Computed values

compound  space group  theory  result  expt.
TaNbMo2  Pmmm  PBEsol  length of lattice vector a 3.196 angstrom; b-axis lattice constant 4.457 angstrom; c-axis lattice parameter 4.578 angstrom; ρ 11.86 g/cm^3; mean nearest-neighbour distance 2.742 angstrom; shortest Nb–X distance (X in the first shell) 2.742 angstrom  -
CaF2-type NiSi2  -  r2SCAN  length of lattice vector a 5.380 angstrom; ρ 4.899 g/cm^3; mean nearest-neighbour distance 2.330 angstrom; shortest Si–X distance (X in the first shell) 2.330 angstrom; longest Si–neighbour distance in the first coordination sphere 2.330 angstrom  a = 5.41 Å (C1 (CaF2 type)), density 4.8 g/cm³ (300 K)